r²SCAN predicts that silicon carbide (P63mc) (B4 structure, tensile axis ∥ [10-10], uniaxial stress state) has a volume change (at 1% tensile strain) of 0.7 %, a volume change (at 2.5% tensile strain) of 1.9 %, a volume change (at 5% tensile strain) of 3.9 %, a volume change (at 7.5% tensile strain) of 5.9 %, a volume change (at 10% tensile strain) of 8.0 % and a volume change (at 12.5% tensile strain) of 10.2 %.